Simulation summary

elementary step RhCl(CO)2* + * → RhCl(CO)* + CO* on Rh(111)
functional: rev-vdW-DF2
remark: this method puts whole depositions too far uphill
energy of reaction with all species adsorbed separately: -0.39 eV

splitting of Ta(CO)3* into Ta(CO)2* and CO* on the TaSi2(10-12) surface with silicon as the outermost layer
functional: r2SCAN+rVV10//rev-vdW-DF2
remark: this method puts whole depositions too far uphill
energy of reaction with all species adsorbed separately: 0.00 eV

the reaction Me-amd* + HCOOH* → HMe-amd* + HCOO* on Ni(111), HMe-amd: N,N'-dimethylacetamidine, Me-amd: N,N'-dimethylacetamidinate
functional: r2SCAN+rVV10//rev-vdW-DF2
remark: not checked against measurements
energy of reaction with all species adsorbed separately: -0.54 eV

CO2* → CO* + O* on Ir(211)
functional: RPBE//rev-vdW-DF2
remark: not checked against measurements
energy of reaction with all species adsorbed separately: -1.30 eV

clean Mo(110) surface, reaction Hf(NO3)4 → HfN4O12* (scission of its N-O bond), slab cell with a surface area of 1.12 nm²
functional: r2SCAN+rVV10
remark: not checked against measurements; other bonds change too
ΔE, separated reactants → adsorbed products: -10.32 eV

surface step AlH3Cl* + CoCl* → AlH2Cl* + CoHCl* on the Al/Co-terminated (110) face of CoAl
functional: r2SCAN+rVV10//rev-vdW-DF2
remark: this method puts whole depositions too far uphill; the energy of spin polarization is rev-vdW-DF2's; the program warned about an electronic state; the slab's lower magnetic state isn't used
energy of reaction with all species adsorbed separately: -0.64 eV

hydroxylated monoclinic HfO2(-111), with 2.3 terminal OH and 2.3 bridging OH per nm², reaction O-H* + HfCp2Cl2 → O-Hf(C5H5)2Cl* + HCl (first ligand exchange), 1.31 nm² cell
functional: r2SCAN+rVV10
remark: not checked against measurements; the reference surface relaxed to a lower form; the surface rearranged as it relaxed
reaction energy with both reactants and products at infinite separation: -0.59 eV
ΔE_rxn from the separated reactants to the separated products, at the most favourable site found: -0.72 eV

splitting of Al(CH3)3F* into Al(CH3)2F* and CH3* on the RuAl(100) surface with aluminum as the outermost layer
functional: rev-vdW-DF2
remark: this method puts whole depositions too far uphill
energy of reaction with all species adsorbed separately: -0.18 eV

the reaction CH2CHC* → CH2* + CHC* on Co/Si-terminated CoSi(100) precovered with 15.4 Si per nm², 1.17 nm² cell
functional: r2SCAN+rVV10//rev-vdW-DF2
remark: not checked against measurements; the surface itself rearranges; the slab's lower magnetic state isn't used
energy of reaction with all species adsorbed separately: -0.20 eV

amorphous SiO2 with 4.1 OH per nm², reaction O-H* + O-ZnMe* → (O)2Zn* + CH4 (later ligand exchange; following O-H* + ZnMe2 → O-ZnMe* + CH4; the grafted Zn is bonded to one O of the surface), 1.45 nm² cell
functional: HSE06-D3(BJ)//r2SCAN+rVV10
remark: not checked against measurements; may be largely strain; one patch of a glass that a learned potential made
overall reaction energy, products separated: 0.13 eV
energy of reaction to the adsorbed products (desorption not included): -0.02 eV
E_des of the gaseous product: 0.15 eV

reaction AlH(Cp)* → Al(Cp)* + H* on Al-terminated Al3Ta(110)
functional: RPBE//rev-vdW-DF2
remark: this method puts whole depositions too far uphill
energy of reaction with all species adsorbed separately: 0.60 eV

β-Si3N4(0001) with surface group densities of 6.0 nm⁻² (OH) and 6.0 nm⁻² (NH), reaction O-H* + HfCp2Me2 → O-Hf(C5H5)2Me* + CH4 (HfCp2Me2 = bis(cyclopentadienyl)dimethylhafnium), slab cell with a surface area of 1.50 nm²
functional: optB88-vdW//r2SCAN+rVV10
remark: not checked against measurements; the slab has a lower form
ΔE, separated reactants → adsorbed products: -2.80 eV
reaction energy to the fully separated products, referenced to the separated reactants: -2.56 eV
product desorption energy: 0.25 eV